Within DFT-r2SCAN, Y2AuP in Cmcm is found to have an E_f of -1.38 eV/atom. lead aluminate (PbAl2O4) in Ama2 was studied in DFT-r2SCAN, where its E_f equals -2.71 eV/atom. Y2Co3P4 in P-4m2 was studied in DFT-r2SCAN, where its E_f equals -1.04 eV/atom. Within DFT-HSE06, Y2Si2O7 in P21/m is found to have an E_f of -3.37 eV/atom. La2Pd2O5 in P4_2/m was studied in r2SCAN+rVV10, where its E_f equals -2.46 eV/atom. Mg4ZrN4 in P-1 was studied in DFT-r2SCAN, where its E_f equals -1.11 eV/atom. CaBeO2 in P3_121 was studied in DFT-r2SCAN, where its E_f equals -3.07 eV/atom. barium diazenide (BaN2) in C2/c was studied in DFT-r2SCAN, where its E_f equals -0.68 eV/atom. Experiment gives it a formation enthalpy of -41 kcal/mol, or -0.593 eV/atom (298 K).